overall reaction Mo(C6H6)2(g) + 3 (CH3)3CNH2(g) → Mo(s) + 3 CH3CN(g) + 9 C2H4(g) / optB88-vdW//rev-vdW-DF2 (remark: this method missed its lab check, putting depositions too far uphill) / reaction free energy with each gas at 1 bar (300 °C) -0.11 eV